Calculated properties

r2SCANh gives Cs<sub>2</sub>CdBeAu<sub>2</sub>Te<sub>4</sub> (C222, #21) a calculated band-gap energy of 2.60 eV.

HSE06+D3 predicts that Ag<sub>2</sub>ZnGeTe<sub>4</sub> (P3m1, #156) has a calculated band-gap energy of 0.00 eV.

r2SCANh gives Li<sub>2</sub>AgAuS<sub>2</sub> (C2/m, #12) a calculated band-gap energy of 2.28 eV.

HSE06 gives beryllium arsenide (P4<sub>2</sub>/nmc, #137) a calculated band-gap energy of 1.20 eV.

r2SCANh gives Pb4TiSn2TeO13 (P21) a calculated band-gap energy of 2.46 eV.

GGA-PBEsol gives Sc4ZrP5 (P63/mmc) a calculated band-gap energy of 0.00 eV.

G0W0 with spin-orbit coupling predicts that rocksalt lithium iodide has a calculated band-gap energy of 6.16 eV. Measurements on it find a band gap of 5.9 eV.

HSE06 gives Si7As5 (P2/m) a calculated band-gap energy of 1.82 eV.

HSE06 gives Sr<sub>3</sub>Ir<sub>2</sub>O<sub>8</sub> (P2<sub>1</sub>/m, #11) a calculated band-gap energy of 2.23 eV.

HSE06+D3 gives As<sub>2</sub>Te<sub>2</sub>Se (R-3m, #166) a calculated band-gap energy of 0.70 eV. When As2Te2Se (amorphous) is measured, the optical gap is 0.83 eV (298 K, glass; edge at 15% transmission, 0.178 cm thick (absorption about 8 cm-1), optical transmission).

r²SCAN predicts that Ca<sub>2</sub>InGa<sub>2</sub>Si<sub>3</sub>O<sub>12</sub>F (P2<sub>1</sub>/m, #11) has a calculated band-gap energy of 4.47 eV.

r2SCAN+rVV10 predicts that NaBi3S5 (C2/m) has a calculated band-gap energy of 1.46 eV.

HSE06 predicts that sodium tetrafluoroaluminate (Cmcm, #63) has a calculated band-gap energy of 9.27 eV.

TASK predicts that ordered Hg<sub>0.5</sub>Cd<sub>0.5</sub>I<sub>2</sub> (I-4, #82) has a calculated band-gap energy of 2.80 eV.

HSE06 predicts that Na<sub>2</sub>BaMo<sub>2</sub>O<sub>8</sub> (C2/c, #15) has a calculated band-gap energy of 5.67 eV.

G0W0 with spin-orbit coupling predicts that CuAu-I-type GaSb<sub>0.5</sub>As<sub>0.5</sub> has a calculated band-gap energy of 0.51 eV. When GaSb0.5As0.5 (alloy, F-43m) is measured, the band gap is 0.81 eV.